Calculated properties

Crystal & Space group & System & Method & Remark & Result \\
\hline
outdiffusion of boron at the NiAl(100) surface with Al termination & - & 1.5 B/nm², most stable site at 2.15–4.3 Å depth → most stable site at depth ≤ 2.15 Å & rev-vdW-DF2 + harmonic transition-state theory & not checked against measurements; run without spin, though it may be magnetic; a lower route may have been missed & log10 of the rate constant in s⁻¹ (200 °C) 10.5; log10 of the rate constant in s⁻¹ (300 °C) 11.0; log10 of the rate constant in s⁻¹ (400 °C) 11.3 \\
α-alumina & - & Au$_\text{Al}$ center, overall spin moment 1 μB when the defect charge is +1, 2 μB when it is 0 & DD-r2SCAN & such values missed their lab check & emission width at 0 K (electron capture at charge +1) 0.80 eV; emission width at 0 K (hole capture at charge 0) 0.70 eV \\
amorphous In-Ga-Zn-O (In:Ga:Zn = 1:4:1) & - & O atom (bonded to 1 In and 2 Ga at 1.85 to 2.08 Å), pristine, quenched model 3 & HSE06 on r2SCAN geometries & such values missed their lab check; a learned potential made the glass & quadrupole coupling C_Q of ¹⁷O 4.33 MHz \\
the gas-phase protolysis ZnCl2 + CH3CH(CH3)OH → Zn(CH3CH(CH3)O)Cl + HCl & - & - & collision-limit rate theory on ωB97M-V//ωB97X-D3(BJ) & this method missed its lab check on rates; no saddle was found, and the real rate may be far lower & log10 of an upper bound on the reaction probability per collision (100 °C, high-pressure limit) -12.5; log10 of an upper bound on the reaction probability per collision (200 °C, high-pressure limit) -10.0; log10 of an upper bound on the reaction probability per collision (300 °C, high-pressure limit) -8.4; log10 of an upper bound on the reaction probability per collision (400 °C, high-pressure limit) -7.3 \\
amorphous Ga-Zn-O with Ga:Zn = 1:2 & - & Zn atom (bonded to 4 O; 2.96 Å from the defect) at an O vacancy with one H 3.9 Å away (charge -1; as H on metal; the missing O was bonded to 1 Ga and 3 Zn; the metals nearest to the vacant site are Zn at 1.5 Å, Zn at 1.6 Å, Zn at 1.8 Å, Zn at 2.0 Å and Zn at 3.3 Å) & HSE06 on r2SCAN geometries & such values missed their lab check; a learned potential made the glass; metals trap two of the electrons, and in HSE06 such forms are almost never as stable as charge +1 & quadrupole coupling C_Q of ⁶⁷Zn 20.8 MHz \\
hafnon (hafnium silicate) & - & Si$_\text{Hf}$–Y$_\text{Hf}$ center, charge 0, spin 1/2, about Cs symmetry, nucleus: O with 1 Si at 1.61 Å and 2 Hf at 2.12 to 2.27 Å, 2.7 Å from the atom with the most spin, mean of 2 alike & PBEsol on HSE06 geometries & a lower, rearranged state exists; the sign means little, as η is near 1 & quadrupole coupling eQVzz/h of ¹⁷O 2.15 MHz \\
bixbyite indium oxide & #206 & N$_\text{O}$–Zn$_\text{In}$ center, charge +1, spin 1/2, on the In site with 6 O at a mean 2.19 Å, about C1 symmetry, nucleus: In with 5 O at 2.12 to 2.24 Å and 1 N at 2.29 Å, 2.29 Å from the atom with the most spin & DD-PBE0 on HSE06 geometries & the isotropic part lacks core polarization & isotropic ¹¹⁵In hyperfine coupling a -103 MHz; axial ¹¹⁵In hyperfine coupling b (A∥ = a + 2b) 3.13 MHz \\
aqueous cleavage of the Si-Si bond of SiH(OSiH3)2-SiH3 (a cluster model of silicon's native oxide) by OH⁻ with N(CH3)4⁺ & - & extra explicit H2O: 3, etchant: 1 mol/L, preassociated, mechanism: associative & LC-ωPBE-D3(BJ)/SMD//B3LYP-D4 & this method missed its lab check & Gibbs energy of the product complex relative to the separated reactants (25 °C) -122.2 kJ/mol \\